First-principles data

PtCo₃Ge₂Si₂ (space group No. 6), at 6 GPa by r2SCAN meta-GGA → distance from Pt to its farthest first-shell neighbor 2.875 Å, volumetric strain -2.975 %
PtPdNi2Si4 (space group Pm), -1% biaxial strain in the (100) plane by DFT (PBE) → distance from Pt to its farthest first-shell neighbor 2.844 Å, strain along the (100) plane normal 0.889 %